| Crystal | Case | Method | Remark | Result |
|---|---|---|---|---|
| Si dangling bond (backed by three C) with N in place of the Si near the interface of SiO2 on the polar faces of 4H-SiC (model 3) | 0.7 Å inside 4H-SiC from interface 1, SiO₂/4H-SiC on the (0001) Si face | HSE06 | one site in one model | net spin moment, q = +1 1 μB; nearest-neighbour distance of the N atom (N–C), q = +1 1.519 angstrom; Q(N) from IAO analysis, charge state +1 0.00 e; largest Hirshfeld atomic magnetic moment, on N, in charge state +1 0.44 μB |
| O dangling bond (backed by two Hf) with Cl in place of the O near the interface of amorphous HfO2 on monolayer MoS2 | 1.2 Å into the a-HfO₂ from interface 1 | HSE06+D3(BJ) | one site in one model | net spin moment, q = 0 0.00 μB; nearest-neighbour distance of the Cl atom (Cl–Hf), q = 0 2.504 angstrom; Q(Cl) from IAO analysis, charge state 0 -0.35 e |
| interstitial O near the Al₂SiO₅/GaN(0001) interface | 0.0 Å into the amorphous Al2SiO5 from interface 2, the N face, (000-1), of GaN against Al2SiO5, bonded to 1 Al + 3 Ga at charge +2, bonded to 1 Ga + 2 Si at charge -2 | HSE06 | one site in one model; its depth differs with its charge | net spin moment, q = +1 1 μB; nearest-neighbour distance of the O atom (O–N), q = +1 1.351 angstrom; Q(O) from IAO analysis, charge state +1 -0.41 e; largest Hirshfeld atomic magnetic moment, on N, in charge state +1 0.64 μB |
| missing Se atom near the interface between an amorphous Al₂O₃ overlayer and monolayer WSe₂ | depth 1.6 Å in the WSe₂ monolayer from interface 1, 3 W neighbours | HSE06+D3(BJ) | one site in one model | net spin moment, q = -2 0.00 μB; shortest W–W internuclear distance across the vacancy with defect charge q = -2 2.83 angstrom |
| Ge vacancy near the SiO₂/strained Si₀.₅Ge₀.₅(001) interface (in-plane lattice parameter of Si) | 6.4 angstroms inside the Si₀.₅Ge₀.₅ from interface 1, at a site with 2 Ge and 2 Si bonds | HSE06 | one site in one model | net spin moment, q = -2 0.00 μB; shortest distance between neighbouring atoms across the vacancy, Si-Ge, charge state -2 2.93 angstrom |
| one C atom on free-standing pristine monolayer h-BN | where it lands | rev-vdW-DF2 on r2SCAN+rVV10 geometries | - | total magnetic moment 2 μB |
| O vacancy near the a-Al₂O₃/monolayer-MoS₂ interface | at a depth of 5.2 Å in amorphous Al₂O₃ from interface 1, 3-fold coordinated by Al | HSE06+D3(BJ) | one site in one model | net spin moment, q = +2 0.00 μB; shortest Al–Al internuclear distance across the vacancy with defect charge q = +2 2.74 angstrom |
| near-interface O interstitial in the m-HfO₂(001)/a-SiO₂ stack | 5.1 Å into the monoclinic HfO2 from interface 2, bonded to 3 Hf + 1 O at charge +2, bonded to 3 Hf at charge -2 | HSE06 | one site in one model | net spin moment, q = +1 1 μB; shortest bond distance from the O atom, to a neighboring O, charge state +1 1.343 angstrom; Q(O) from IAO analysis, charge state +1 -0.12 e; largest Hirshfeld atomic magnetic moment, on O, in charge state +1 0.53 μB |
| gallium vacancy near the interface of Al₂O₃ with the (110) surface of In₀.₅Ga₀.₅As | interface 2 (lower In₀.₅Ga₀.₅As (110) vs Al₂O₃), 9.1 Å into In₀.₅Ga₀.₅As, site with 4 As bonds | HSE06 | one site in one model | net spin moment, q = -2 1 μB; shortest As–As internuclear distance across the vacancy with defect charge q = -2 3.53 angstrom; largest Hirshfeld atomic magnetic moment, on As, in charge state -2 0.42 μB |
| S-decorated O vacancy near the interface of amorphous Al₂O₃ on amorphous InGaZnO₄ | 0.4 Å into the a-Al₂O₃ from interface 2 | HSE06 | one site in one model; the defect moves or rebonds away from this site; its depth differs with its charge | net spin moment, q = +6 0.00 μB; nearest-neighbour distance of the S atom (S–O), q = +6 1.479 angstrom; Q(S) from IAO analysis, charge state +6 1.86 e |
| W on Ga's site with added H near the interface of amorphous SiO2 on amorphous InGaZnO4 (model 2) | 1.8 Å into the amorphous InGaZnO4 from interface 1 | HSE06 | one site in one model; the passivant doesn't stay bonded at the defect | net spin moment, q = +4 0.00 μB |
| P on Si's site with added H near the interface of SiO2 on Si0.75Ge0.25(001) strained to Si | 3.5 Å deep in Si₀.₇₅Ge₀.₂₅, measured from interface 1 | HSE06 | one site in one model; the passivant doesn't stay bonded at the defect | net spin moment, q = +2 0.00 μB |
| interstitial O atom in the vicinity of the a-HfO₂/a-InGaZnO₄ interface | 0.7 Å from interface 1 on the a-InGaZnO₄ side, q = +1: 1 In + 1 O neighbours, q = -2: 1 Ga + 1 In + 1 Zn neighbours | HSE06 | one site in one model | net spin moment, q = 0 0.00 μB; shortest bond distance from the O atom, to a neighboring O, charge state 0 1.442 angstrom; Q(O) from IAO analysis, charge state 0 -0.44 e |
| an O vacancy near the interface of HfO2 on GaN(0001) | 3.7 Å into the amorphous HfO2 from interface 1, the Ga face, (0001), of GaN against HfO2, at a site bonded to 3 Hf | HSE06 | one site in one model | net spin moment, q = +1 1 μB; shortest Hf–Hf internuclear distance across the vacancy with defect charge q = +1 3.61 angstrom; largest Hirshfeld atomic magnetic moment, on Hf, in charge state +1 0.33 μB |
| vacant O site with N introduced at the defect near the boundary between GeO₂ and (001)-oriented Ge | 0.4 Å into the a-GeO₂ from interface 1 | HSE06 | one site in one model | net spin moment, q = -1 0.00 μB; nearest-neighbour distance of the N atom (N–Ge), q = -1 1.749 angstrom; Q(N) from IAO analysis, charge state -1 -1.05 e |
| O vacancy with added N near the interface of orthorhombic Hf₀.₅Zr₀.₅O₂(100) on amorphous Al₂O₃ | 0.0 Å into the a-Al₂O₃ from interface 1 | HSE06 | one site in one model | net spin moment, q = -1 0.00 μB; nearest-neighbour distance of the N atom (N–Al), q = -1 2.036 angstrom; Q(N) from IAO analysis, charge state -1 -0.97 e |